Computed values

When a free-standing (100) film of 8 cation layers cut from anatase (I41/amd) TiO2 (2×1 cell, with 10 H2O taken up on each face per 72 Å² cell) is calculated with PBEsol on r2SCAN+rVV10 geometries (remark: not checked against measurements; these methods wrongly put other TiO2 phases below rutile), the formation energy from bulk rutile (P42/mnm) and free H₂O molecules at 0 K is -362.6 meV per cation and the energy of the parent bulk crystal relative to bulk rutile (P42/mnm) is -63.4 meV per cation.